First-principles data

Task: estimate the optB86b-vdW on r²SCAN geometries result for indium impurity atoms dissolved in cubic zirconium carbide (ZrC) (Fm-3m) (Δμ_i ≤ 0 and vacancy E_f ≥ 0 as the only bounds on the rich limits, no limits from other compounds) (remark: the same calculation in r2SCAN missed its lab check).
Answer: equilibrium E_a for C-vacancy-assisted diffusion from the ground-state site, Zr-rich 3.32 eV and activation energy for C-vacancy-mediated diffusion at equilibrium under C-rich conditions, referenced to the most stable site 5.97 eV

Q: What does PBEsol on r²SCAN geometries give for platinum impurity atoms dissolved in hexagonal molybdenum monocarbide (MoC) (P-6m2) (Δμ_i ≤ 0 and vacancy E_f ≥ 0 as the only bounds on the rich limits, no limits from other compounds) (remark: the same calculation in r2SCAN missed its lab check; this route is in doubt)?
A: The equilibrium E_a for C-vacancy-assisted diffusion from the ground-state site, Mo-rich is 7.71 eV and the activation energy for C-vacancy-mediated diffusion at equilibrium under C-rich conditions, referenced to the most stable site is 9.05 eV.

Q: What does r2SCAN give for gallium impurity atoms dissolved in cubic tantalum carbide (TaC) (Fm-3m) (Δμ_i ≤ 0 and vacancy E_f ≥ 0 as the only bounds on the rich limits, no limits from other compounds) (remark: this method missed its lab check)?
A: The equilibrium E_a for C-vacancy-assisted diffusion from the ground-state site, Ta-rich is 4.39 eV and the activation energy for C-vacancy-mediated diffusion at equilibrium under C-rich conditions, referenced to the most stable site is 6.28 eV.

Task: estimate the RPBE on r²SCAN geometries result for silicon impurity atoms dissolved in cubic hafnium carbide (HfC) (Fm-3m) (Δμ_i ≤ 0 and vacancy E_f ≥ 0 as the only bounds on the rich limits, no limits from other compounds) (remark: the same calculation in r2SCAN missed its lab check).
Answer: equilibrium E_a for C-vacancy-assisted diffusion from the ground-state site, Hf-rich 2.68 eV and activation energy for C-vacancy-mediated diffusion at equilibrium under C-rich conditions, referenced to the most stable site 3.80 eV